Simulation summary

## W substituting for Co at the coincidence interface of Si-terminated CoSi2(111) with Ru(0001), one solute atom per 0.86 nm², matched at 7:13 surface cells, rotated by 5.2°, Ru strained by 2% and 2%
PBEsol results
remark: not checked against measurements; an idealized interface, with no sites tried inside the Ru
segregation energy from its most stable form, off the lattice sites beside an empty Co site, in bulk CoSi2 (negative if bound) (most stable site): -1.90 eV

## W substituting for Co at the coincidence interface of Si-terminated CoSi2(111) with Ta-terminated WC-type TaN(0001), substituting for Co 1.5 Å from the interface plane, one solute atom per 0.86 nm², matched at 7:12 surface cells, rotated by 10.9°, TaN strained by -2.2% and -2.2%
r2SCAN results
remark: not checked against measurements; an idealized interface, with no sites tried inside the TaN
segregation energy from its most stable form, off the lattice sites beside an empty Co site, in bulk CoSi2 (negative if bound): -1.73 eV

## Ti substituting for Co at the Σ3 (112)[1-10] symmetric tilt boundary in fluorite CoSi2, replacing Co at the most open boundary site, coverage of one solute atom per 1.04 nm²
r2SCAN results
remark: not checked against measurements
segregation energy from its most stable form, off the lattice sites beside an empty Co site, in bulk CoSi2 (negative if bound): -0.11 eV